Simulation summary

compound, space group, method, result
WMnIr2, P4/mmm, DFT-r2SCAN, W-projected spin moment magnitude from a calculation with spin-orbit coupling 0.57 μ_B; Mn-projected spin moment magnitude from a calculation with spin-orbit coupling 2.73 μ_B; Ir-projected spin moment magnitude from a calculation with spin-orbit coupling 0.17 μ_B; net spin magnetisation including spin-orbit coupling 1.62 μB per formula unit
Rb2KUSe4, P2/m, r2SCAN+rVV10, U-projected spin moment magnitude from a calculation with spin-orbit coupling 1.20 μ_B
CaPu₂Rb₃S₆, C2/m, r2SCAN+rVV10, Pu-projected spin moment magnitude from a calculation with spin-orbit coupling 4.20 μ_B; net spin magnetisation including spin-orbit coupling 8.69 μB per formula unit
Fe₂GePt₅, Pbam, DFT-r2SCAN, Fe-projected spin moment magnitude from a calculation with spin-orbit coupling 3.38 μ_B
Cl₆K₂PbTl, P2₁/c, r2SCAN+rVV10, Tl-projected spin moment magnitude from a calculation with spin-orbit coupling 0.19 μ_B
LiMoNp₂O₈, Cmmm, DFT-r2SCAN, Np-projected spin moment magnitude from a calculation with spin-orbit coupling 1.98 μ_B
K3Sc2PaTe6, C2/m, r2SCAN+rVV10, Sc-projected spin moment magnitude from a calculation with spin-orbit coupling 0.17 μ_B; Pa-projected spin moment magnitude from a calculation with spin-orbit coupling 1.14 μ_B; net spin magnetisation including spin-orbit coupling 1.79 μB per formula unit
Cl₆K₂NaNp, P2₁/c, r2SCAN+U, Np-projected spin moment magnitude from a calculation with spin-orbit coupling 3.57 μ_B; net spin magnetisation including spin-orbit coupling 3.88 μB per formula unit
NaO₆Sr₃U, R-3c, r2SCAN+U, U-projected spin moment magnitude from a calculation with spin-orbit coupling 0.84 μ_B; net spin magnetisation including spin-orbit coupling 0.95 μB per formula unit
Cd₂Cl₉MnTl₃, P-3m1, r2SCAN+U+rVV10, Mn-projected spin moment magnitude from a calculation with spin-orbit coupling 4.44 μ_B
Cl₂Pa₂Rb₃Se₅, I4/mmm, r2SCAN+rVV10, Pa-projected spin moment magnitude from a calculation with spin-orbit coupling 0.38 μ_B
I₆MnU, P-31m, r2SCAN+U+rVV10, Mn-projected spin moment magnitude from a calculation with spin-orbit coupling 4.60 μ_B; U-projected spin moment magnitude from a calculation with spin-orbit coupling 1.94 μ_B
Ce₃Sb₅Ti, P6₃/mcm, r2SCAN+rVV10, Ce-projected spin moment magnitude from a calculation with spin-orbit coupling 0.94 μ_B; net spin magnetisation including spin-orbit coupling 2.92 μB per formula unit
F₆Rb₃W, P4/mnc, r2SCAN+U, W-projected spin moment magnitude from a calculation with spin-orbit coupling 1.49 μ_B; net spin magnetisation including spin-orbit coupling 2.96 μB per formula unit
LaYbS3, Cmcm, DFT-r2SCAN, Yb-projected spin moment magnitude from a calculation with spin-orbit coupling 0.65 μ_B
Lu₂MgO₆W, P1, r2SCAN+U, W-projected spin moment magnitude from a calculation with spin-orbit coupling 0.87 μ_B
At₆CeCs₂Li, Fm-3m, r2SCAN+rVV10, Ce-projected spin moment magnitude from a calculation with spin-orbit coupling 1.05 μ_B; net spin magnetisation including spin-orbit coupling 1.01 μB per formula unit
Cr₂MnTe₆Tl₂, C2/m, r2SCAN+rVV10, Mn-projected spin moment magnitude from a calculation with spin-orbit coupling 3.93 μ_B; Cr-projected spin moment magnitude from a calculation with spin-orbit coupling 3.18 μ_B; Te-projected spin moment magnitude from a calculation with spin-orbit coupling 0.16 μ_B; net spin magnetisation including spin-orbit coupling 9.46 μB per formula unit
O₈P₂YbZr, C2, DFT-r2SCAN, Yb-projected spin moment magnitude from a calculation with spin-orbit coupling 0.21 μ_B; Zr-projected spin moment magnitude from a calculation with spin-orbit coupling 0.16 μ_B; net spin magnetisation including spin-orbit coupling 0.33 μB per formula unit
F₆MgPu, Fm-3m, DFT-r2SCAN, Pu-projected spin moment magnitude from a calculation with spin-orbit coupling 3.34 μ_B; net spin magnetisation including spin-orbit coupling 3.85 μB per formula unit
BCuO₅Sb, C2/c, r2SCAN+U, Cu-projected spin moment magnitude from a calculation with spin-orbit coupling 0.69 μ_B
Cl₈HgMn₃, R-3m, r2SCAN+U+rVV10, Mn-projected spin moment magnitude from a calculation with spin-orbit coupling 4.51 μ_B
Br₆Fr₂MoNa, Fm-3m, r2SCAN+U+rVV10, Mo-projected spin moment magnitude from a calculation with spin-orbit coupling 2.31 μ_B
CrO₁₂Pu₃Rb₂, C2/m, DFT-r2SCAN, Cr-projected spin moment magnitude from a calculation with spin-orbit coupling 2.15 μ_B; net spin magnetisation including spin-orbit coupling 7.71 μB per formula unit
Ba2CrThTe7, Pnma, r2SCAN+rVV10, Cr-projected spin moment magnitude from a calculation with spin-orbit coupling 3.11 μ_B
NaS₆Tl₃U₂, C2/m, r2SCAN+rVV10, U-projected spin moment magnitude from a calculation with spin-orbit coupling 1.70 μ_B; net spin magnetisation including spin-orbit coupling 3.73 μB per formula unit
Fe13Pt3, Amm2, DFT-r2SCAN, Pt-projected spin moment magnitude from a calculation with spin-orbit coupling 0.54 μ_B; net spin magnetisation including spin-orbit coupling 38.65 μB per formula unit
TlNiAtO6, P312, r2SCAN+U, Ni-projected spin moment magnitude from a calculation with spin-orbit coupling 1.67 μ_B; net spin magnetisation including spin-orbit coupling 1.98 μB per formula unit
Li2ScPuO6, R3, DFT-r2SCAN, Pu-projected spin moment magnitude from a calculation with spin-orbit coupling 1.08 μ_B
B₄RuYb, Pbam, DFT-r2SCAN, Yb-projected spin moment magnitude from a calculation with spin-orbit coupling 0.27 μ_B
CoPt2, Immm, DFT-r2SCAN, Co-projected spin moment magnitude from a calculation with spin-orbit coupling 2.19 μ_B; Pt-projected spin moment magnitude from a calculation with spin-orbit coupling 0.33 μ_B; net spin magnetisation including spin-orbit coupling 2.69 μB per formula unit
PuSSe, P2₁/c, DFT-r2SCAN, Pu-projected spin moment magnitude from a calculation with spin-orbit coupling 4.62 μ_B; net spin magnetisation including spin-orbit coupling 4.89 μB per formula unit